compound	symmetry	system	method	remark	surface energy γ [J m-2]
RbAgF2(10-10) slab	R-3m, #166	11.8 Å slab	GGA-PBEsol	-	0.26
Fe4Co(001) slab	Fmmm, #69	9.9 Å slab	MACE-MPA-0 (machine-learned potential)	-	2.33
Ti6CuGa2(10-10) slab	P-62m, #189	18.8 Å slab	GGA-PBEsol	-	2.22
La2CoAg(010) slab	P21/m, #11	11.1 Å slab	r²SCAN	-	0.80
Sr2GeN2	Cmce	(110) surface, 7.3 Å film	r²SCAN	-	0.83
CaBi(110) slab	P4/mmm, #123	13.1 Å slab	r²SCAN	-	0.46
Co4PtNi(11-20) slab	P6/mmm, #191	8.0 Å slab	EAM (force field)	-	2.12
PbCdSnTe3(010) slab	Imm2, #44	6.3 Å slab	GGA-PBEsol	-	0.17
WIr2In(110) slab	P4/mmm, #123	12.1 Å slab	HSE	doubtful: it includes the strain energy of another functional's geometry	2.35
AgCu9	Cmmm	(100) surface, 3.6 Å film	GGA-PBEsol	-	1.70
SrPS4(001) slab	P-1, #2	14.9 Å slab	r²SCAN	-	0.24
ZrIr2Si(001) slab	Cmcm, #63	6.9 Å slab	GGA-PBEsol	-	3.12
Nb2W	I4/mmm	(001) surface, 9.7 Å film	HSE03	doubtful: it includes the strain energy of another functional's geometry	2.67
ordered Ga0.8Al0.2P0.8Sb0.2(010) slab	Cm, #8	5.9 Å slab	r²SCAN	-	0.85
InSnBi	F-43m	(110) surface, 12.9 Å film	PET-OMat-S (machine-learned potential)	-	0.23
ordered GaAs0.5Sb0.5(100) slab	Pmn21, #31	6.2 Å slab	HSE	-	0.60